DFT results

Compound; Symmetry; Theory; Density ρ [g/cm³]; Decomposition energy ΔEd (compound minus competing phases) [meV/atom]; Atomisation energy per atom [eV atom⁻¹]
Sc2Be5C4; P63/mmc; DFT-r2SCAN; 3.15; 6; 5.67